Simulation summary

OFR2 gives Ba2SrV2O8 in R-3m a reciprocal of the direction-averaged inverse hole effective mass of 2.478 mₑ.
DFT-r2SCAN predicts that GaAl3InBAs6 in Cm has a reciprocal of the direction-averaged inverse hole effective mass of 0.242 mₑ, a maximum zone-centre vibrational frequency of the computational cell of 566.2 cm^-1 and an energy of mixing ΔE_mix (reference states: GaAl₄BAs₆ and GaIn₄BAs₆, both in space group Cm) of 19.17 meV/atom.
DFT-HSE06 gives K₃BrCl₂F₆ in C2/m, #12 (remark: doubtful) a reciprocal of the direction-averaged inverse hole effective mass of 5.013 mₑ.
DFT-PBEsol gives CdSnGeO₄ in Pmc2₁, #26 a reciprocal of the direction-averaged inverse hole effective mass of 0.673 mₑ, a Voigt–Reuss–Hill shear modulus of 39.58 GPa, a modulus of elasticity (Hill average) of 105.0 GPa, a Poisson's ratio from the Hill-averaged bulk and shear moduli of 0.326 and a longitudinal acoustic velocity (polycrystalline average) of 4.795 km/s.